First-principles data

According to HSE06 on r2SCAN geometries, the recoil ejection of H from the surface of Si(111), with one H on each top Si atom (kick along the outward normal to the H atom, which has 1 H-Si bond to the surface and is outermost, 1.15 nm² cell at 0 K) (remark: the same calculation in r2SCAN missed its lab check on differences between elements' cohesive energies) has a frozen-atom removal energy (to take neutral H far away with every atom frozen) of 3.50 eV.